Compound; Symmetry; Functional; Result
Po3TeSe8; #5; r²SCAN+D3(BJ); "directional harmonic mean hole mass ⟨1/m_h*⟩⁻¹ 0.273 m0; maximum phonon frequency at Γ (simulation cell) 209.5 cm-1; mixing enthalpy with respect to C2 TeSe2 and C2 PoSe2 4.886 meV/atom"
Sr2PtH4; #139; r²SCAN; directional harmonic mean hole mass ⟨1/m_h*⟩⁻¹ 0.523 m0